Simulation summary

We ran r2SCAN meta-GGA on MgSO₃ (R-3) and found that its Bader partial charge averaged over Mg sites is 1.78 e, its Bader partial charge averaged over S sites is 2.63 e and its Bader partial charge averaged over O sites is -1.47 e.